an O vacancy near the interface of amorphous HfO2 on one-layer WSe2 (a-HfO2 side, 5.2 Å from interface 1, site with 4 Hf nearest neighbors) was studied in TASK (remark: one site in one model; a nearby site is lower; a lower state of another sort isn't counted; a lower structure may be missing; the same calculation in HSE06 missed its lab check), where its Hubbard U of the defect level, U_eff, with q = +1 as the middle charge state equals 0.07 eV.

Within DD-PBE0 on HSE06 geometries, a Tc-on-Zr substitution (Tc_Zr) in baddeleyite (zirconia) (charge +1, spin 1, about C1 symmetry, nucleus: Tc with 7 O at 1.92 to 2.17 Å, part of the defect and with the most spin) (remark: transition-metal guests' couplings missed their lab check; the orbital term is left out, and may be large) is found to have a ⁹⁹Tc Fermi-contact hyperfine constant of -332 MHz and a technetium-99 anisotropic hyperfine coupling b (A∥ = a + 2b) of 38.1 MHz.

Within r2SCAN meta-GGA, an O atom (bonded to 1 Ga and 2 Zn; 2.52 Å from the defect) at an O vacancy holding two H (charge +2; as one H on metal and a hydroxyl; the missing O was bonded to 2 Ga and 1 Zn; nearest metals Zn at 1.7 Å, Ga at 1.8 Å, Ga at 3.0 Å, Ga at 3.1 Å and Ga at 3.6 Å) in amorphous GaZnO_x (Ga/Zn = 1/1) (remark: such values missed their lab check; a learned potential made the glass; includes a lasting rearrangement of the glass) is found to have a ¹⁷O quadrupolar coupling constant C_Q of 3.94 MHz and a η (EFG) of 0.44.

Within r2SCAN molecular dynamics, the recoil ejection of O from the surface of bare a-HfO2 (PKA: O with 4 O–Hf bonds to the surface, depth from topmost atom: 2.20 Å, E_PKA = 11.48 eV, direction: outward normal, cell: 1.19 nm², temperature: 0 K, one trajectory) (remark: a learned potential made the glass) is found to have an oxygen height increase Δh at 48.05 fs of 3.55 Å, an oxygen height increase Δh at 61.43 fs of 4.07 Å and an oxygen height increase Δh at 73.87 fs of 4.51 Å.

An O atom (bonded to 3 In; 3.26 Å from the defect) at interstitial H (charge -1; as H on metal; nearest metals In at 1.8 Å, In at 1.9 Å, Zn at 2.7 Å, Zn at 3.4 Å and In at 3.4 Å) in amorphous In-Ga-Zn oxide (In:Ga:Zn = 5:1:3) was studied in r2SCAN meta-GGA (remark: such values missed their lab check; a learned potential made the glass; usually not the lowest form at this charge; includes a lasting rearrangement of the glass), where its ¹⁷O quadrupolar coupling constant C_Q equals 5.04 MHz and its η (EFG) equals 0.27.

An O atom (bonded to 2 In, 1 Ga and 1 Zn at 1.88 to 2.44 Å) in amorphous In-Ga-Zn oxide (In:Ga:Zn = 3:2:1) (defect-free, quenched sample 5) was studied in r2SCAN meta-GGA (remark: such values missed their lab check; a learned potential made the glass), where its ¹⁷O quadrupolar coupling constant C_Q equals -3.47 MHz and its η (EFG) equals 0.81.

Within BEEF-vdW on rev-vdW-DF2 geometries, an ordered monolayer of the alkyne C8H6 (Si-H* + R-C≡CH → Si-CH=CHR*, R = phenyl) on Si(110), with one H on each top Si atom (4.79 molecules per nm², 2 per cell) (remark: this kind of calculation missed its lab check; such changes were mostly too negative) is found to have a WF shift vs. uncoated substrate (flat-band vacuum-level step) of -0.96 eV.

An O atom (bonded to 3 Ga; 2.83 Å from the defect) at an O vacancy holding one H (charge -1; as H on metal; the missing O was bonded to 2 Ga and 1 Zn; nearest metals Ga at 1.5 Å, Ga at 1.7 Å, Zn at 2.3 Å, Ga at 3.2 Å and Ga at 3.3 Å) in amorphous phase of In-Ga-Zn-O with 1:3:2 cation stoichiometry was studied in LAK on r2SCAN geometries (remark: such values missed their lab check; a learned potential made the glass; metals trap two of the electrons, and in HSE06 such forms are almost never as stable as charge +1), where its ¹⁷O quadrupolar coupling constant C_Q equals 5.24 MHz.

An In atom (bonded to 5 O; 3.20 Å from the defect) (the higher in coupling of 2 such) at interstitial H (charge -1; as H on metal; nearest metals In at 1.8 Å, In at 2.0 Å, In at 3.1 Å, In at 3.2 Å and In at 3.2 Å) in amorphous In2O3 (a-In2O3) was studied in HSE06 on r2SCAN geometries (remark: such values missed their lab check, which had only other elements; a learned potential made the glass; usually not the lowest form at this charge), where its QCC C_Q for In-115 equals 127 MHz.

Within r2SCAN on r2SCAN+rVV10 geometries, an O atom (in C6H14O3V; bonded to V) of the adsorbed product of the step N-H* + VO(OiPr)3 → N-VO(OiPr)2* + iPrOH on NH2- and NH-covered beta-phase Si3N4(0001) (6.0 and 6.0 per nm², respectively) (adsorbed at an areal density of 0.67/nm²) (remark: the product may have lower forms; less sure, as electrons probably drifted into a level that the hole pulls down) is found to have a Bader charge on O in the core-hole state, including the charge of the hole of -0.53 e and a gain in QTAIM electron population of the adsorbate due to the core hole (exaggerates the charge transfer) of 0.36.

Within optB88-vdW//rev-vdW-DF2, the bond-breaking step CH3CH2OH* → CH2CH2OH* + hydrogen adatom on iridium (111) with a preadsorbed CH2CHCH2 density of 2.9 nm⁻² (in-plane cell area 1.03 nm²) (remark: the same calculation in rev-vdW-DF2 missed its lab check on clean surfaces' barriers; any barrier to entering the layer is left out) is found to have a transition-state energy referenced to the vapor-phase reactant of 0.42 eV.

Within PBEsol on r2SCAN geometries, interstitially incorporated Sn in amorphous Si2N2O (in charge state 0, mean value across supercells) (remark: not checked against measurements; a learned potential made the glass; the guest binds to a flaw of the glass in some cells; an electronic state is unsure) is found to have an energy barrier to migrate 10 Å from the most stable site of 4.08 eV.